RPBE predicts that Zr on Ni's site in NiSi (Pnma) (remark: not checked against measurements) has a defect formation energy relative to the lowest-energy Zr site at the Ni-rich limit where a native defect becomes spontaneous of 2.40 eV, a defect formation energy relative to the lowest-energy Zr site at the Si-rich limit where a native defect becomes spontaneous of 0.00 eV and a formation energy relative to the most stable Zr site, at the midpoint of the chemical potential range of 0.52 eV.
RPBE predicts that off-center Zr on the Cu site in CuAl2 (copper dialuminide) (I4/mcm) (remark: not checked against measurements; a host atom left its site as it relaxed; may depend on the cell's size) has a defect formation energy relative to the lowest-energy Zr site at the Cu-rich limit where a native defect becomes spontaneous of 2.49 eV, a defect formation energy relative to the lowest-energy Zr site at the Al-rich limit where a native defect becomes spontaneous of 1.36 eV and a formation energy relative to the most stable Zr site, at the midpoint of the chemical potential range of 1.92 eV.
r2SCAN predicts that Zr on Si's site in MoSi2 (I4/mmm) (remark: not checked against measurements) has a defect formation energy relative to the lowest-energy Zr site at the Mo-rich limit where a native defect becomes spontaneous of 0.00 eV, a defect formation energy relative to the lowest-energy Zr site at the Si-rich limit where a native defect becomes spontaneous of 5.94 eV and a formation energy relative to the most stable Zr site, at the midpoint of the chemical potential range of 1.51 eV.